Simulation summary

Q: What does DFT-r2SCAN give for orthorhombic CaYPt₂ intermetallic (Pmn2₁, orthorhombic)?
A: The D(E_F) is 0.34 per eV per atom.